First-principles data

Crystal & Symmetry & Case & Theory & Result \\
\hline
Sn₅Sb₄Te & No. 71 & - & r²SCAN+rVV10 & (ρλ)_max (worst transport axis) 13.0 ×10⁻¹⁶ Ω m² \\
CrS₂ & No. 166 & - & r²SCAN+rVV10 & V/N 18.1 Å³/atom \\
RhCo₂Nb₈Sb₄ & No. 121 & Mössbauer signal from 121Sb nuclei & DFT-r2SCAN & δ(Sb) relative to InSb 2.25 mm/s; Mössbauer quadrupole coupling of antimony -2.78 mm/s; zz component of the Sb electric-field-gradient tensor in its principal axis system 6.33 ×10²¹ V/m²; antimony electric field gradient (EFG) asymmetry parameter 0.02 \\
Al₃Cu₂Ni & No. 65 & - & DFT-r2SCAN & reflectivity (450 nm) 63 %; reflectivity (550 nm) 63 %; reflectivity (633 nm) 63 %; reflectivity (650 nm) 63 % \\
ReNa₂Br₆ & No. 148 & - & r²SCAN+rVV10 & closest Re–Br contact distance 2.53 Å; closest Na–Br contact distance 2.91 Å \\
AuK₅O₂Te & No. 123 & - & r²SCAN+rVV10 & electron effective mass m* 0.96 m₀ \\
Gd5AgS8 & I-4 & - & DFT-r2SCAN & normalized first moment of the occupied S 3p projected density of states about the VBM -2.54 eV \\
CoSb₂O₄ & No. 84 & - & r²SCAN+U & average spin moment ms per Co site including the moments it induces 3 μB \\
AlAuSc₄C₂ & No. 187 & - & DFT-r2SCAN & average partial charge on scandium by Bader partitioning 1.65 e; average partial charge on gold by Bader partitioning -1.08 e; average partial charge on aluminum by Bader partitioning -1.13 e; average partial charge on carbon by Bader partitioning -2.20 e \\
OsO2 & Pa-3 & - & DFT-r2SCAN & real relative permittivity (n² − k²) at 633 nm -11; imaginary part of the relative permittivity at 633 nm 6.0 \\
Ba3Au2Ge2 & Immm & - & DFT-r2SCAN & Ge 4p PDOS per atom integrated over occupied states 3.4; occupied Ge 4p band centre relative to EF -2.10 eV \\
Mn₁₂La₂P₇ & No. 174 & - & DFT-r2SCAN & average partial charge on lanthanum by Bader partitioning 1.41 e; average partial charge on manganese by Bader partitioning 0.62 e; average partial charge on phosphorus by Bader partitioning -1.46 e \\
InTeS & No. 63 & - & DFT-HSE06 & calculated Eg 0.00 eV \\
MgCr2O2(PO4)2 & P1 & - & r²SCAN+U & elastic stiffness constant C44 99.2 GPa; elastic stiffness constant C55 79.1 GPa; elastic stiffness constant C66 45.8 GPa; elastic stiffness constant C14 13.0 GPa; elastic stiffness constant C15 -1.6 GPa; elastic stiffness constant C16 -8.2 GPa \\
PdSb2O4 & P4/ncc & - & DFT-r2SCAN & interband ε2 at 0.5 eV 0.05; interband ε2 at 0.75 eV 1.3; interband ε2 at 1 eV 1.2; interband ε2 at 1.25 eV 0.55; interband ε2 at 1.5 eV 0.36; interband ε2 at 2 eV 1.1 \\
Sr₂Ge & No. 194 & - & DFT-r2SCAN & Ge 4s PDOS per atom integrated over occupied states 1.7; occupied Ge 4s band centre relative to EF -7.79 eV; Ge 4p PDOS per atom integrated over occupied states 4.4; occupied Ge 4p band centre relative to EF -1.56 eV \\
Er5Ir4Si10 & P4/mbm & 193Ir Mössbauer spectrum & DFT-r2SCAN & iridium isomer shift referenced to metallic iridium 0.56 mm/s \\
C17H23NO4 & P1 & - & r²SCAN+rVV10 & hole mass along an axis tilted 5° from [110] 14 m₀ \\
Sr₄P₂O & No. 11 & - & r²SCAN+rVV10 shifted to the HSE06 gap & calculated optical absorption onset relative to Eg 0.48 eV; direct optical absorption onset E_onset at 10 μm⁻¹ 2.08 eV; linear absorption coefficient (direct transitions, 589 nm) 10 per μm; ideal solar cell efficiency for a 0.5 μm thick absorber with direct absorption only 22.6 % \\
ZnSr₂P₂ & No. 36 & - & r²SCAN+rVV10 & incompressibility 52 GPa \\
alunite (KAl₃S₂O₁₄H₆) & - & - & DFT-r2SCAN & electron effective mass in the ab plane 0.53 m₀; electron effective mass along the c axis 0.47 m₀ \\
C14H12O5S & P-1 & - & r²SCAN+rVV10 & closest C–H contact distance 1.08 Å; closest C–O contact distance 1.22 Å; dNN(C–C) 1.38 Å; closest O–S contact distance 1.43 Å \\
Pr2BC & C2/m & - & r²SCAN+rVV10 & zz component of the B electric-field-gradient tensor in its principal axis system -2.06 ×10²¹ V/m²; boron electric field gradient (EFG) asymmetry parameter 0.08; absolute value of the nuclear quadrupole coupling constant of boron 2.02 MHz; highest ν_NQR(B) 1.01 MHz; zz component of the C electric-field-gradient tensor in its principal axis system -2.34 ×10²¹ V/m²; carbon electric field gradient (EFG) asymmetry parameter 0.01 \\
MgNa₂SiSe₄ & No. 82 & - & r²SCAN+rVV10 & formation energy -1.09 eV atom⁻¹ \\